According to PET-OMat-S (machine-learned potential), ZrTiMo₂N₂ (Pm, #6) has a G_Hill of 98.55 GPa, an aggregate Young's modulus Y (VRH) of 256.9 GPa, a νH of 0.303, a polycrystalline longitudinal sound velocity of 6.760 km s⁻¹, a transverse acoustic velocity vT in polycrystalline form of 3.593 km s⁻¹ and a θD from the mean sound velocity of 508.2 K.